B2 CoAl (Pm-3m, No. 221); r²SCAN; highest magnetic moment on any atom: 0.59 μB; magnetic polarization J: 0.00 T; magnitude of the spin polarisation of the Fermi-level density of states: 0.0 %; energy by which FM order is favored over the best competing order: -21 meV per magnetic atom
trigonal Co3ZnAl2 (P-3m1, No. 164); r²SCAN (remark: the magnetic order is undecided); highest magnetic moment on any atom: 0.30 μB; magnetic polarization J: 0.00 T; magnitude of the spin polarisation of the Fermi-level density of states: 0.0 %; energy by which FM order is favored over the best competing order: -1 meV per magnetic atom
rhombohedral Fe2SiO4 (R3m, No. 160); r²SCAN; highest magnetic moment on any atom: 3.54 μB; magnetic polarization J: 1.36 T; vs observed: Fe2SiO4 (fayalite, Pnma): ordered moment = 3.88 μB (for Fe, 10 K, M1 site, canted, neutron diffraction)
monoclinic Ac2MnVO6 (C2/m, No. 12); r²SCAN+U; highest magnetic moment on any atom: 4.12 μB; magnetic polarization J: 0.00 T; energy by which FM order is favored over the best competing order: -4 meV per magnetic atom
monoclinic FeF2 (C2/m, No. 12); HSE; highest magnetic moment on any atom: 3.45 μB; magnetic polarization J: 0.40 T; energy by which FM order is favored over the best competing order: -14 meV per magnetic atom; vs observed: FeF2 (P42/mnm): ordered moment = 4 μB (for Fe, 23 K); FeF2 (amorphous): saturation moment per atom = 1.3 μB (film, approximate; saturated at high field, below 21 K, magnetization)
triclinic NaFe2O4 (P-1, No. 2); r²SCAN+U+rVV10; highest magnetic moment on any atom: 3.98 μB; magnetic polarization J: 0.00 T; energy by which FM order is favored over the best competing order: -67 meV per magnetic atom
triclinic CrTc3O6 (P1, No. 1); r²SCAN+U; highest magnetic moment on any atom: 2.28 μB; magnetic polarization J: 0.12 T; magnitude of the spin polarisation of the Fermi-level density of states: 27 %
monoclinic MgV4O5 (C2/m, No. 12); r²SCAN+U; highest magnetic moment on any atom: 2.20 μB; magnetic polarization J: 0.00 T; energy by which FM order is favored over the best competing order: -290 meV per magnetic atom